Q: What does harmonic transition-state theory on optB88-vdW//rev-vdW-DF2 give for the reaction Al(CH3CH(CH2)CH3)3* + ZrCl4* → Al(CH3CH(CH2)CH3)3Cl* + ZrCl3* on Al-terminated D023-ZrAl3(110) (remark: the same calculation in rev-vdW-DF2 missed its lab check on barriers; a reactant or product has no intact minimum)?
A: The log10 of the reverse reaction rate per site in s⁻¹ at unit coverages and 300 °C is 4.6.